Calculated properties

Formula & Symmetry & Case & Method & Change in net spin moment caused by a single vacancy [μB] \\
\hline
CuMnInSe$_{3}$ (copper manganese indium selenide) & Cm, no. 8 & neutral Se-site vacancy & r2SCAN+rVV10 & 0.00 \\
Ta-Co-Al compound TaCo$_{2}$Al$_{5}$ & I4/mmm, no. 139 & neutral Co-site vacancy & r²SCAN & 0.00 \\
Ti-Ta-Ru compound TiTaRu$_{2}$ & Fm$\bar{3}$m, no. 225 & neutral Ta-site vacancy & r²SCAN & 0.00 \\
Al$_{2}$Si$_{4}$O$_{10}$(O$_{2}$) & P$\bar{1}$, no. 2 & neutral Al-site vacancy & r2SCAN+rVV10 & 3 \\